compound & symmetry & case & theory & remark & result \\
\hline
HBr adsorbate on a clean NiAl(110) substrate & - & coverage 1.08 per nm², reacted: split into Br (on Al and Ni) and H (on Ni), 1 Br-H bond opened & vdW-DF2 & the same calculation in r2SCAN+rVV10 missed its lab check; other products may be lower & reactive adsorption energy from the gas (negative if exothermic) -1.13 eV \\
β-silicon nitride & P6$_{3}$/m, hexagonal & O–Si complex (ON–SiN), in its lowest form at each charge & HSE06 hybrid DFT & it may have changed its form; not checked against measurements & strain-induced shift in formation energy under -2% in-plane biaxial strain on (001), q = -2, E$_{F}$ = E$_{VBM}$ 695 meV \\
MgO & Fm-3m & Au on Mg's site, with the pure elements as reservoirs & HSE06 hybrid DFT & not checked against measurements & formation energy with the Fermi level at midgap 8.35 eV; ground-state defect charge for E$_{F}$ − E$_{V}$ = E$_{g}$/2 0.00 e; formation energy E$_{f}$ of the defect with charge +3 for a Fermi level at the top of the valence band 3.88 eV; formation energy E$_{f}$ of the defect with charge +2 for a Fermi level at the top of the valence band 4.61 eV; formation energy E$_{f}$ of the defect with charge +1 for a Fermi level at the top of the valence band 5.95 eV; formation energy E$_{f}$ of the defect with charge 0 for a Fermi level at the top of the valence band 8.35 eV \\
the reaction IrCp(CO)* → Ir(CO)* + (Cp)* on Ir(111) & - & - & harmonic transition-state theory on RPBE//rev-vdW-DF2 & - & log10 of the forward rate constant in s⁻¹ at 200 °C 1.5; log10 of the forward rate constant in s⁻¹ at 300 °C 3.2; log10 of the forward rate constant in s⁻¹ at 400 °C 4.5; log10 of the reverse rate coefficient in s⁻¹ per surface site at 300 °C, for unit coverages of the reacting species 7.7 \\
alpha-aluminum oxide & R-3c, rhombohedral & Ir on the Al site (IrAl), neutral, 1e20 defects/cm³ & HSE06 (partly with r2SCAN force constants) + T-matrix and Boltzmann transport & the same calculation in r2SCAN missed its lab check & average mass-only phonon-defect scattering rate at 2 THz 5.1 ns⁻¹; average mass-only phonon-defect scattering rate at 3 THz 92 ns⁻¹; average mass-only phonon-defect scattering rate at 4 THz 540 ns⁻¹; average mass-only phonon-defect scattering rate at 6 THz 80 ns⁻¹; average mass-only phonon-defect scattering rate at 8 THz 68 ns⁻¹; average mass-only phonon-defect scattering rate at 12 THz 42 ns⁻¹ \\
single niobium atom on free-standing graphene with a divacancy whose 4 rim carbons each carry one H & - & - & r2SCAN+rVV10 & not checked against measurements; a trap on the path costs more to leave; leaving the opening costs more & energy barrier for passing through the monolayer from the landing site 1.14 eV \\
γ-InSe & R3m & interstitial Si & r2SCAN+rVV10 & - & distance between Si and its nearest neighbor Se in the +2 charge state 2.72 Å; distance between Si and its nearest neighbor Se in the 0 charge state 2.39 Å \\
a-SiO$_{2}$ with a surface OH coverage of 4.1 per nm² & - & (cyclopentadienyl)tris(dimethylamido)hafnium adsorbed on a full inhibitor layer of acetic acid (bound by AcOH + OH* → C2H3O2* + H2O; 3.4 per nm²), less one molecule per cell,, 1.45 nm² cell & transition-state theory on rev-vdW-DF2//r2SCAN+rVV10 & not checked against measurements; one patch of a glass that a learned potential made; the slab has a lower form; with estimated vibrations & Arrhenius E$_{des}$ for intact molecular desorption at 250 °C 0.68 eV; log10(k$_{des}$/s⁻¹) for molecular desorption at 150 °C 11.0; log10(k$_{des}$/s⁻¹) for molecular desorption at 250 °C 12.5 \\
CO on O/Mo(110) at an O precoverage of 8.0 atoms/nm² & - & 1.12 nm² cell & r2SCAN+rVV10//rev-vdW-DF2 & the same calculation in rev-vdW-DF2 missed its lab check on clean surfaces & binding energy to the surface (negative if bound) -1.64 eV; adsorption energy difference from the bare surface (positive if weaker) 0.52 eV \\
amorphous InGaZnO$_{4}$ with a low mass density of 5.53 g cm⁻³ & - & O atom (bonded to 1 Ga and 3 Zn; 3.95 Å from the defect) at an O vacancy (charge 0; the missing O was bonded to 1 In, 1 Ga and 1 Zn; nearest metals Ga at 1.5 Å, Zn at 1.7 Å, In at 2.1 Å, Ga at 2.8 Å and Ga at 3.3 Å) & LAK on r2SCAN geometries & such values missed their lab check; a learned potential made the glass & C_Q (e²qQ/h) of ¹⁷O -3.88 MHz \\
hexagonal HfMoP & P-62m, hexagonal & r2SCAN structure & HSE06 hybrid DFT & - & product of bulk resistivity and electron mean free path for current along a, with constant mean free path 42.7 ×10⁻¹⁶ Ω m²; ρλ along the c axis at constant λ 15.7 ×10⁻¹⁶ Ω m²; resistivity-mean free path product ρλ in the constant-λ approximation (from the orientationally averaged conductivity) 27.1 ×10⁻¹⁶ Ω m² \\
bare CoSi2(111), ending in a Si-Co-Si trilayer & - & C atom (bonded to H, O and 2 C) of intact adsorbed iPrOH, coverage 0.91 per nm² & PBEsol ΔSCF on r2SCAN+rVV10 geometries & not checked against measurements & core-level C 1s binding-energy shift (relative to C bonded to H, O and 2 C in gaseous iPrOH, after adding the adsorbate-free surface's work function) -0.29 eV \\
Ru(0001) with one in four surface atoms substituted by Ag & - & - & RPBE & the added element's arrangement is assumed & E$_{vac}$ − E$_{F}$ 4.74 eV \\
wz-AlN with a cation-site Er concentration of 33.3% & - & stress-free, one quasi-random Al32Er16N48 cell & HSE06 hybrid DFT & the same calculation in r2SCAN+rVV10 missed its lab check & electronic dielectric constant in the basal plane 4.90; electronic contribution-only relative permittivity ε$_{∞}$,33, 3 ∥ c 5.03 \\
amorphous 2:1:1 indium-gallium-zinc oxide & - & Zn atom (bonded to 4 O; 3.66 Å from the defect) at an O vacancy holding one H (charge +1; as H on metal; the missing O was bonded to 3 In and 1 Zn; nearest metals Zn at 1.9 Å, In at 2.1 Å, In at 2.5 Å, In at 2.6 Å and Zn at 3.5 Å) & HSE06 on r2SCAN geometries & such values missed their lab check; a learned potential made the glass & ⁶⁷Zn quadrupole coupling C_Q (eQV_zz/h) -9.4 MHz \\
interstitial Ir in amorphous Si$_{3}$N$_{4}$ & - & mean over cells' lowest sites & HSE06 on r2SCAN geometries & not checked against measurements; a learned potential made the glass; the guest binds to a flaw of the glass in some cells & (2+/+) CTL above the VBM 0.71 eV; (+/−) CTL above the VBM 1.77 eV \\
amorphous 1:2:1 indium-gallium-zinc oxide & - & In atom (bonded to 6 O; 3.13 Å from the defect) at interstitial H (charge -1; as H on metal; nearest metals Zn at 1.6 Å, Ga at 1.8 Å, In at 3.1 Å, Ga at 3.2 Å and Ga at 3.2 Å) & r2SCAN meta-GGA & not checked against measurements; a learned potential made the glass; usually not the lowest form at this charge; without the cell's charged background, about 0.2 eV higher per unit of positive charge; with the core hole its sign may differ & In 1s BE shift (initial state only) vs. mean In BE of the defect-free film -0.12 eV; In 1s BE shift (initial state only, same atom, defective minus pristine) -0.08 eV \\
conversion of adsorbed Ta(CH$_{3}$)$_{3}$Cl$_{2}$ and adsorbed Al(CH$_{3}$)$_{3}$ into adsorbed Al(CH$_{3}$)$_{3}$Cl and adsorbed Ta(CH$_{3}$)$_{3}$Cl on Al-terminated Al$_{3}$Ta(110) & - & - & rev-vdW-DF2 & this method missed its lab check; an adsorbed state has a lower form, perhaps behind a barrier; DFT didn't follow the whole path & E$_{TS}$ − E$_{IS}$, with the reactants adsorbed separately as the initial state 0.36 eV \\
initially bare Ni(111), after adsorbing 1.6 H per nm² & - & 0.62 nm² cell & rev-vdW-DF2//r2SCAN+rVV10 & r2SCAN+rVV10 missed its lab check on level shifts & work function 5.36 eV; ΔWF vs. unmodified surface 0.01 eV \\
an O vacancy with added F near the interface of amorphous HfO2 on amorphous In3GaZn2O8 & - & 0.8 Å into the amorphous HfO2 from interface 1 & HISS & one site in one model; shallow levels aren't counted & Fermi-level-independent charge state in the band gap of amorphous In$_{3}$GaZn$_{2}$O$_{8}$ 1 e \\
one Co adatom on H/Si(100)-(2×1) with H–Si–Si–H dimers & - & including any reaction with the surface & rev-vdW-DF2 & the same calculation in r2SCAN+rVV10 missed its lab check; it reacts with the surface, and a lower structure may well be missing & adatom adsorption energy vs. free atom, sign chosen so that positive means bound 3.91 eV \\
(100)-(2×1) Si$_{0.5}$Ge$_{0.5}$ with one F on each dimer atom & - & etch step (*Ge)SiF3 + F2(g) → *GeF + SiF4(g) (F2 breaking the last Si-Ge back bond; once the site has reacted with 2 F2), at a site where one Si atom starts bonded to F at 1.56, F at 1.59, F at 1.59, Ge at 2.36 Å, 1.22 nm² cell & rev-vdW-DF2//r2SCAN+rVV10 & not checked against measurements; one random arrangement of the alloy & energy change of reaction, separated reactants to products after desorption -6.65 eV \\
α-AlF3(01-12) with one added AlF3 unit & - & reaction Al(C2H5)* + F* + C2H6(g) → Al(C2H5)2* + HF(g) at the added Al atom (originally bonded to 5 F), 1.92 nm² cell & ωB97M-V//r2SCAN+rVV10 & not checked against measurements; a state may be metastable & reaction energy of ligand uptake 2.36 eV \\
a free-standing (010) film of 6 cation layers cut from polar orthorhombic (Pca21) HfO2 & - & polar axis c, with 3 H2O taken up on each face per 26 Å² cell & LDA on r2SCAN+rVV10 geometries & not checked against measurements; some molecules are loosely bound and turn easily; sensitive to the arrangement of H & absolute vacuum-level difference between the two surfaces 0.04 eV \\
M-phase (P21/c) ZrO$_{2}$ (001) film with 2 layers of metal ions and vacuum on both sides & - & with 2 × (O replaced by 2 F) on each face per 27 Å² cell & one-shot HSE06 on r2SCAN+rVV10 orbitals and geometries & not checked against measurements; the k-mesh can miss a band edge & ionisation energy (mean of both faces) 10.66 eV; electron affinity referenced to the mean vacuum level of the two surfaces 4.37 eV; theoretical band gap (counting any surface states) 6.29 eV \\
gas-phase dissociative electron attachment e⁻ + HfMeF → HfMe⁻ + F & - & - & ωB97M-V//ωB97X-D3(BJ) & not checked against measurements; the spin-orbit correction may lower a closed shell slightly too much & thermochemical threshold at 0 K 6.83 eV \\
Ga(NMe2)3 adsorbed on bare Cu(111) & - & coverage 0.67 per nm², intact & vdW-DF2 & the same calculation in r2SCAN+rVV10 missed its lab check; counts from the monomer, though the vapour can be largely dimers & ΔE$_{ads}$ (negative means binding) -1.10 eV \\
silicon ad-atom on a single freestanding sheet of 2H-phase MoS$_{2}$ & - & - & r2SCAN+rVV10 & such values missed their lab check & (2+/+) CTL above the VBM 0.19 eV; (2+/+) CTL below the CBM 1.58 eV; vacuum-aligned ε(+2/+1) -5.97 eV; (+/0) CTL above the VBM 0.93 eV; (+/0) CTL below the CBM 0.84 eV; vacuum-aligned ε(+1/0) -5.23 eV \\
hafnon (hafnium silicate) & - & N on the O site (NO), charge +3, spin 1, about C1 symmetry, nucleus: O with 1 Si at 1.63 Å and 2 Hf at 2.14 to 2.26 Å, 2.5 Å from the atom with the most spin & DD-PBE0 on HSE06 geometries & this charge is never the stable one; a lower, rearranged state exists & ¹⁷O Fermi contact term -9.09 MHz; ¹⁷O dipolar hyperfine coupling T (A∥ = a$_{iso}$ + 2T) -4.87 MHz; oxygen-17 quadrupole coupling constant (QCC) -2.68 MHz; spin-up minus spin-down electron count in the atom's Voronoi cell 0.052 electrons \\
dissociation of GaBr$_{3}$(C$_{2}$H$_{4}$)⁻ into GaBr$_{2}$(C$_{2}$H$_{4}$) and Br⁻ in the gas phase & - & - & ωB97M-V//ωB97X-D3(BJ) & not checked against measurements & 0 K dissociation energy 2.32 eV \\
alpha-germanium telluride & R3m, rhombohedral & Mn in an interstitial position ($\mathrm{Mn_{i}}$) & HSE06 hybrid DFT & a lower state may be missing; spin-orbit coupling matters here, and is left out; less sure for a partly filled d or f shell; this method missed its lab check & (2+/+) CTL above the VBM 0.48 eV; (2+/+) CTL below the CBM 0.25 eV \\
gaseous Al(CF3)Cl2 & - & name: dichloro(trifluoromethyl)aluminium & ωB97X-D3(BJ) & - & aluminum–carbon distance 2.009 Å; distance between the central Al atom and a coordinating Cl atom 2.064 Å; smallest ∠(C–Al–Cl) 118 °; largest C–Al–Cl bond angle 119 °; ∠Cl–Al–Cl 123 ° \\